1. Y2CuO4 (Cmce): r2SCAN calculated band gap 0.73 eV
2. RbVMo2O8 (P-3m1): r2SCAN+U maximum on-site magnetic moment 1.47 μB, spontaneous magnetization 0.00 T, energy advantage of parallel spin alignment over the best alternative arrangement -2 meV per magnetic atom
3. Tb2Ir2Si (C2/c): r2SCAN crystal density 12.29 g cm⁻³, energy relative to competing phases 27 meV per atom, N(EF) 0.65 per eV per atom
4. Tb3CoO6 (Cmc21): r2SCAN (remark: 4f moments left out) net magnetic moment μ 0.40 μ_B/atom
5. BaZnOS (barium zinc oxysulfide) (Cmcm): r2SCAN+rVV10 formation energy per atom -2.10 eV per atom
6. InGe2Bi (I-42d): r2SCAN+rVV10 formation energy per atom 0.17 eV per atom
7. Zr5Al3 (I4/mcm), (211) facet: r2SCAN surface energy 1.86 J m⁻²
8. CoMn2O4 (I41/amd), (103) surface: r2SCAN+U+rVV10 (remark: may be polar) surface energy 1.46 J m⁻²